Formula & Space group & Functional & Shear modulus [GPa] & Young modulus [GPa] \\
\hline
La$_4$Ir$_6$O$_{19}$ & I23 & DFT (r2SCAN) & 63 & 164 \\
TmMgSn & I4/mmm & DFT (r2SCAN) & 43 & 105 \\
Li$_3$Mn$_2$Cl$_8$ & P2/c & r2SCAN+U+rVV10 & 12 & 31 \\
YSc$_2$S$_3$ & P$\bar{3}$m1 & DFT (r2SCAN) & 55 & 141 \\
Sc$_4$SiTe$_3$ & P2/c & r2SCAN+rVV10 & 42 & 105 \\
SnVO(PO4) & P-1 & r2SCAN+U & 45 & 113 \\
Ti$_2$VC$_3$ & Immm & DFT (r2SCAN) & 210 & 505 \\
CoRhAs & Pnma & DFT (r2SCAN) & 63 & 172 \\
FeTiSbO$_6$ & P4$_2$nm & r2SCAN+U+rVV10 & 108 & 278 \\
MgZr4C3 & R-3m & DFT (r2SCAN) & 84 & 205 \\
CuV$_2$O$_6$ & P$\bar{1}$ & r2SCAN+U & 28 & 69 \\
TaMn$_2$Pd$_9$ & P4/mmm & DFT (r2SCAN) & 69 & 183 \\
ZrTi2 & P6/mmm & DFT (r2SCAN) & 50 & 128 \\
Al$_2$CS & I$\bar{4}$2d & r2SCAN+rVV10 & 74 & 186 \\
Na$_2$CdGeO$_4$ & I$\bar{4}$ & DFT (r2SCAN) & 21 & 58 \\
1T-HfS2 & P-3m1 & r2SCAN+rVV10 & 27 & 66 \\
Yb9Sn3O2 & P-3m1 & DFT (r2SCAN) & 42 & 102 \\
Sc$_2$Cu$_2$In & P4/mbm & DFT (r2SCAN) & 47 & 120 \\
LuNiO$_3$ & P2$_1$/c & r2SCAN+U & 92 & 239 \\
CaCoF6 & R-3 & r2SCAN+U & 18 & 43 \\
Li$_2$Mn$_3$(BO$_3$)$_3$ & P1 & r2SCAN+U & 33 & 88 \\
Mn6Fe7 & I4/mmm & DFT (r2SCAN) & 58 & 148 \\
Ba$_5$In$_2$Sb$_6$ & Pbam & DFT (r2SCAN) & 21 & 51 \\
ScHf$_2$Sb & I$\bar{4}$ & DFT (r2SCAN) & 52 & 133 \\